Computed values

1. YIr3P in P4/nmm, tetragonal: DFT (r2SCAN) V/N 16.7 Å³/atom